When a neutral Co-on-Si antisite (10-fold site) in CoNiSi4 in R-3m (24-atom cell, from the pure elements) is calculated with rev-vdW-DF2 (remark: doubtful: it includes the strain energy of another functional's geometry), the formation energy E_f is 1.1 eV.

We ran revPBE+D3(BJ) on neutral Li in an interstitial position in CGeSi2 in P-4m2, no. 115 (32-atom cell, from the pure elements) (remark: doubtful: it includes the strain energy of another functional's geometry) and found that its formation energy E_f is 0.2 eV.

When a neutral monovacancy (site 3 of 4) in Si in C2/m, no. 12 (48-atom cell, from the pure elements) is calculated with EDIP (force field), the formation energy E_f is 2.2 eV.

When a neutral Al-on-Ga antisite defect (site 2 of 3) in AlAs5Ga3In in Cm, no. 8 (30-atom cell, from the pure elements) is calculated with PET-OMat-S (machine-learned potential), the formation energy E_f is -0.3 eV.

When neutral C in an interstitial position in C15 Laves phase BaRh2 (24-atom cell, Ba-rich) is calculated with rev-vdW-DF2 (remark: doubtful: it includes the strain energy of another functional's geometry), the formation energy E_f is -1.0 eV.

We ran PBEsol on a neutral As-on-In antisite defect in CuPt-type In0.5Ga0.5As (28-atom cell, from the pure elements) and found that its formation energy E_f is 1.5 eV.

When a neutral vacancy on the Zn sublattice in N2SnZn in R3m, no. 160 (28-atom cell, from the pure elements) is calculated with PET-OMat-S (machine-learned potential), the formation energy E_f is 4.3 eV.

When a neutral N vacancy (site 4 of 6) in Sc3In2AlN6 in P3m1 (36-atom cell, from the pure elements) is calculated with vdW-DF-cx (remark: doubtful: it includes the strain energy of another functional's geometry), the formation energy E_f is 4.6 eV.

We ran rev-vdW-DF2 on a neutral Re-on-Sn antisite defect (site 1 of 2) in MoReS8Sn2 in Pmm2, no. 25 (24-atom cell, from the pure elements) and found that its formation energy E_f is -0.4 eV.

When a neutral vacancy on the Ga sublattice (next to 3 As and 1 Sb) in As2Ga4PSb in Pm, no. 6 (under -2.4% of biaxial strain in the (001) plane (on the ordered crystal's own axes), 32-atom cell, from the pure elements) is calculated with PBE, the formation energy E_f is 2.3 eV.

When a neutral vacancy on the Se sublattice (site 1 of 2) in ordered PbSe0.8Te0.2 in C2/m, no. 12 (30-atom cell, from the pure elements) is calculated with r²SCAN (remark: doubtful: it includes the strain energy of another functional's geometry), the formation energy E_f is 2.5 eV.

When a neutral In-on-Al antisite defect (site 3 of 3) in Al3As2Ga2InP4 in P1, no. 1 (36-atom cell, from the pure elements) is calculated with r2SCAN+D4 (remark: doubtful: it includes the strain energy of another functional's geometry), the formation energy E_f is 0.7 eV.